According to r²SCAN+rVV10, Hg₃STe₂ [Imm2, no. 44] (remark: doubtful: it includes the strain energy of another functional's geometry) has a formation energy of -0.16 eV/atom.

According to r²SCAN, the Ti-Cu compound Ti₃Cu₂ [I4/mmm, no. 139] has a formation energy of -0.08 eV/atom.

According to PBEsol, BiIn3S6 [P21/m] has a formation energy of -0.52 eV/atom.

At the r²SCAN level, hafnium manganese oxide (Hf₂MnO₃) [P6̄2c, no. 190] shows a formation energy of -2.42 eV/atom.

According to PBEsol, Ca2PdPtAu2Al4 [Amm2] has a formation energy of -0.77 eV/atom.

At the r²SCAN level, the Ti-Mn-Pt-Al compound TiMnPtAl [F4̄3m, no. 216] shows a formation energy of -0.73 eV/atom.

At the SOGGA level, strontium chromium oxide (Sr₃Cr₂O₈) [C2, no. 5] (remark: doubtful: it includes the strain energy of another functional's geometry) shows a formation energy of -2.51 eV/atom.

According to r²SCAN+rVV10, zirconium titanium telluride (Zr₂TiTe₆) [C2/m, no. 12] has a formation energy of -0.97 eV/atom.

According to PBEsol, Sr3PbCu2O6 [C2] has a formation energy of -1.84 eV/atom.

At the rev-vdW-DF2 level, ZrTeS2 [Pm] shows a formation energy of -1.11 eV/atom.

According to HSE06, barium cobalt tantalum oxide (BaCoTaO₅) [C2/c, no. 15] has a formation energy of -2.53 eV/atom.

At the HSE06 level, yttrium gallium germanide (Y₅Ga₂Ge₂) [Cm, no. 8] shows a formation energy of -0.83 eV/atom.

At the PET-OMat-S (machine-learned potential) level, Li2PbMnCl6 [R-3] shows a formation energy of -1.57 eV/atom.

At the PBEsol level, titanium cobalt ruthenium silicide (Ti₃Co₂RuSi₃) [Amm2, no. 38] shows a formation energy of -0.86 eV/atom.

According to r²SCAN, yttrium cobalt germanide (YCoGe₂) [Cmcm, no. 63] has a formation energy of -0.63 eV/atom.

According to N12, lithium ruthenium oxide (LiRuO₃) [C2/m, no. 12] has a formation energy of -1.19 eV/atom.

At the LDA level, Cd2SSe [I-42d] shows a formation energy of -0.61 eV/atom.

At the RPA@r²SCAN level, tin carbide (SnC₇) [P4̄3m, no. 215] shows a formation energy of 1.30 eV/atom.

At the r²SCAN+rVV10 level, indium gallium aluminum arsenide (In₅GaAl₂As₈) [Amm2, no. 38] shows a formation energy of -0.42 eV/atom.

At the optB88-vdW level, titanium gallium nitride (Ti₃Ga₂N) [P4₁32, no. 213] (remark: doubtful: it includes the strain energy of another functional's geometry) shows a formation energy of -1.03 eV/atom.

At the PET-OMAD-S (machine-learned potential) level, Hf4CN2 [P1] shows a formation energy of -1.41 eV/atom.

According to PET-MAD-S 1.6 (machine-learned potential), the Ta-Ti-Nb-Pd compound TaTi₃Nb₁₀Pd₂ [Pmmm, no. 47] has a formation energy of -0.04 eV/atom.

At the r²SCAN level, Pd3Ag4 [Immm] shows a formation energy of -0.08 eV/atom.

At the PET-OMat-S (machine-learned potential) level, CoNiSi4 [Pmmn] shows a formation energy of -0.43 eV/atom.

At the r²SCAN level, Pt₄SrBaGeSb₃ [I2₁2₁2₁, no. 24] shows a formation energy of -0.87 eV/atom.

According to r²SCAN, the Mn-Co-Ga compound MnCoGa [I4mm, no. 107] has a formation energy of -0.28 eV/atom.

According to SevenNet-l3i5 (machine-learned potential), Y4In2O [P21/m] has a formation energy of -1.14 eV/atom.

At the HSE06 level, the Sc-Ir-Ga-Al compound Sc₃IrGa₂Al₃ [P6̄2m, no. 189] (remark: doubtful: it includes the strain energy of another functional's geometry) shows a formation energy of -0.91 eV/atom.

According to HSE06, palladium platinum germanide (Pd₄Pt₂Ge₃) [Amm2, no. 38] has a formation energy of -0.70 eV/atom.

According to vdW-DF, Ru6Pt [C2/m] (remark: doubtful: it includes the strain energy of another functional's geometry) has a formation energy of 0.14 eV/atom.

At the SevenNet-0+D3(BJ) (machine-learned potential) level, Sr2ZnPBi [P21/m] shows a formation energy of -0.83 eV/atom.

At the LDA level, beryllium cadmium telluride (BeCd₃Te₄) [P4̄3m, no. 215] shows a formation energy of -0.34 eV/atom.